DFT results

| Compound | Space group | Functional | Electronic DOS at the Fermi energy [per eV per atom] |
|---|---|---|---|
| SrPd3P2 | C2/m | DFT-r2SCAN | 0.43 |
| Ba₂MgSn₃Zn₄ | P4̄m2 | DFT-r2SCAN | 0.33 |